Simulation summary

HSE06@PBE run on tetragonal AgInTe2 (silver indium ditelluride) (space group I-42d), (110) facet, slab thickness = 7.0 Å finished: computed smallest direct gap = 1.949 eV; vs measured: bulk AgInTe2 (I-42d): smallest direct gap = 1.12 eV (300 K, absorption)
PBE+D3 run on trigonal B2AlAsSb2 (space group P3m1), point defect Se_Sb (4-fold site), 1/8 substitution finished: computed gap between filled and empty levels = 0.000 eV
DFT (LDA) run on trigonal ordered TiSnS3.5Se0.5 (space group P3m1), neutral point defect V_Ti (next to 6 S), 36 atoms per supercell finished: net spin moment of the cell = 0.000 μB, largest spin moment on one atom = 0.000 μB
DFT-PBE run on fcc copper, neutral point defect O_i, 27 atoms per supercell finished: density of states within about 0.4 eV of the Fermi level = 0.260 states/eV per atom
HSE06@PBE run on monoclinic SnPtS4 (space group P2/m), 2D form, 1-layer-thick film finished: ionization energy = 6.70 eV
DFT-PBEsol run on SiO2 (silicon(IV) oxide), (0001)-oriented film, ~7 Å thick, outermost O replaced by Se finished: ionization energy = 6.46 eV
PBEsol+D3(BJ) run on monoclinic GeSi2N4 (space group P21/m), (100) facet, slab thickness = 13.5 Å finished: ionization energy = 6.91 eV
DFT-PBE run on HfTiO4 (space group C2/m), (001) surface, 6.5 Å film finished: computed smallest direct gap = 3.878 eV
DFT-PBE run on NbS2 (niobium(IV) sulfide), neutral point defect V_S in a sheet, 36 atoms per supercell (remark: doubtful) finished: work function = 5.36 eV
DFT-PBE run on tetragonal WGeSi (space group I4mm), (110) facet, slab thickness = 9.3 Å finished: work function = 4.37 eV
DFT-PBEsol run on KF (space group Fm-3m), (001) surface, 21.2 Å film finished: ionization energy = 6.06 eV; vs measured: KF (Fm-3m): ionisation energy = 10.44 eV (photoelectric threshold)
DFT (r2SCAN) run on pyrite-type magnesium difluoride, (001) facet, slab thickness = 7.4 Å finished: electron affinity = 2.07 eV
DFT-PBEsol run on tetragonal ordered Ta0.5Nb0.5Al3 (space group P4/mmm), neutral point defect V_Nb, 32 atoms per supercell finished: density of states within about 0.4 eV of the Fermi level = 0.255 states/eV per atom
SevenNet-0 (machine-learned potential) run on hexagonal WN2 (tungsten dinitride) (space group P63/mmc), (11-20) facet, slab thickness = 7.3 Å finished: surface energy = 1.58 J/m²
rSCAN run on h-magnesium monoxide, (10-10) facet, slab thickness = 15.2 Å (remark: doubtful: it includes the strain energy of another functional's geometry) finished: surface energy = 1.25 J/m²; vs measured: MgO (Fm-3m): mean surface energy = 1 J/m² (298 K)
rev-vdW-DF2 run on WMo3Se2Te6 (space group P3m1), As substituting for Se (next to 3 W), 1 in 6 finished: lattice constant a = 3.481 Å, lattice constant c = 27.50 Å, mean distance from the doped site to its 3 nearest neighbours = 2.555 Å, change in volume per atom = -0.237 %
DFT-PBE run on tetragonal LiFeAs (lithium iron arsenide) (space group P4/nmm), (100) facet, slab thickness = 5.7 Å (remark: doubtful) finished: density of states within about 0.2 eV of the Fermi level = 0.802 states/eV per atom
HSE06@PBE run on AuAlAsBr (space group Cc) finished: computed smallest direct gap = 2.006 eV
DFT (r2SCAN) run on monoclinic Al2GeSiO7 (space group Cm), (010) facet, slab thickness = 7.8 Å finished: surface energy = 1.82 J/m²
DFT (r2SCAN) run on rhombohedral ordered Si2.5GeSn0.5C (space group R3m) finished: formation energy = 0.47 eV per atom
LDA+U run on monoclinic ordered Zr0.5Ti0.5NCl (space group P2/m), 2D form, 2L finished: ionization energy = 6.86 eV
PBE+D3(BJ) run on hexagonal PbI2 (plumbous iodide) (space group P63mc), neutral point defect V_Pb (site 1 of 2), 36 atoms per supercell (remark: doubtful) finished: net spin moment of the cell = 0.136 μB, largest spin moment on one atom = 0.014 μB
DFT-PBEsol run on tetragonal ZrLi (space group P4/nmm), (100) facet, slab thickness = 7.5 Å finished: work function = 3.11 eV
hybrid DFT (HSE06) run on rhombohedral ScInO3 (space group R-3), (0001) facet, slab thickness = 9.5 Å finished: ionization energy = 7.40 eV